Calculations on tetragonal Y2CuZnAs2O2 in No. 115 with HSE06 yield an enthalpy of formation of -1.91 eV/atom.
Calculations on trigonal YInN2 in No. 156 with PBEsol yield a V/N of 16.5 Å3/atom.
With r²SCAN+D4, we obtain for tetragonal LaLuCu2O2Se2 in No. 99 (+1% biaxial strain parallel to (100)) (remark: without LO-TO splitting) a highest phonon wavenumber at q = 0 (without LO–TO splitting) of 497 cm⁻¹.
With vdW-DF-cx, we obtain for trigonal Rh2In3 in No. 164 (remark: without LO-TO splitting) a highest phonon wavenumber at q = 0 (without LO–TO splitting) of 200 cm⁻¹.
With MS-PBEl, we obtain for orthorhombic Mo4C3Si in No. 25 a N(E) within ~0.2 eV of EF of 0.339 states/eV per atom.
Calculations on RbLiZnF6 in P312 (-1.5% uniaxial strain along [0001]) with r²SCAN yield a V/N of 15.3 Å3/atom.
With HSE06, we obtain for BaGa in R-3m (+3% uniaxial strain along [11-20]) a V/N of 40.8 Å3/atom.
With r²SCAN, we obtain for NaLa2C3O9F in P-6m2 a lowest zone-center optical phonon frequency (negative if imaginary) of 65.18 cm⁻¹, an average ε∞ of 2.978, a directionally averaged long-wavelength refractive index of 1.726 and a signed birefringence (nε − nω) of -0.183.
Calculations on cubic Hf3SnO8 in No. 215 (at the lattice parameters of Hf3GeO8) with DD-RSH-CAM yield a calculated electronic band gap of 6.96 eV.
Calculations on AgAl4 in R-3m with AM05 yield a N(E) within ~0.2 eV of EF of 0.316 states/eV per atom.
Calculations on rhombohedral sodium lanthanum titanate in No. 146 with rev-vdW-DF2 yield an orientationally averaged effective hole mass (harmonic average) of 2.610 m0.
With AM05, we obtain for ScRh3 in P63/mmc a lowest zone-center optical phonon frequency (negative if imaginary) of 100.5 cm⁻¹.
Calculations on tetragonal GaIn4P2As3 in No. 119 with PET-MAD-S 1.6 (machine-learned potential) yield an enthalpy of formation of -0.38 eV/atom.
With PBEsol, we obtain for VZn2 in P6/mmm (on the lattice of VCu2) an ωp ∥ c of 7.648 eV, a (ρλ)_avg over directions of 6.386 10⁻¹⁶ Ω m², a ρλ figure of merit for basal-plane transport of 10.44 10⁻¹⁶ Ω m² and a c-axis resistivity–mean free path product of 3.595 10⁻¹⁶ Ω m².
With r²SCAN, we obtain for MoW3 in P2/m a V/N of 15.9 Å3/atom.
With PBEsol, we obtain for L12 TaCo3 in No. 221 (+1.5% biaxial strain parallel to (001), zero out-of-plane strain) (remark: without LO-TO splitting) a highest phonon wavenumber at q = 0 (without LO–TO splitting) of 248 cm⁻¹.